DFT results

* (100)-oriented Ga<sub>2</sub>PdIrLa surface in No. 129, d<sub>slab</sub> = 6.4 Å: r²SCAN+SOC electron work function 3.90 eV
* (001)-oriented InLa<sub>2</sub> surface in No. 62, d<sub>slab</sub> = 19.5 Å: HSE06 electron work function 3.24 eV
* (001)-oriented Au<sub>4</sub>Sc surface in No. 87, d<sub>slab</sub> = 4.0 Å: PBEsol electron work function 4.51 eV
* Pt<sub>2</sub>TaMg, (110)-oriented film, roughly 12 angstroms thick: MS-PBEl electron work function 4.41 eV